DFT results

When a neutral N-site vacancy (V_N) in Be3TaN3 (P63/mmc) (N-rich) is calculated with r2SCAN, the formation energy is 3.15 eV.